First-principles data

r²SCAN-L gives ordered ScSbSe0.75S0.25 in I4mm (remark: doubtful: it includes the strain energy of another functional's geometry) a ΔE_mix vs. P4/nmm ScSbS and P4/nmm ScSbSe of 5.292 meV per atom.